Simulation summary

When a neutral antimony interstitial (Sb_{i}) in Ta2Ir2AlSb (Fdd2, No. 43) (supercell of 24 atoms) is calculated with DFT (PBEsol), the theoretical gap between filled and empty levels is 0.000 eV.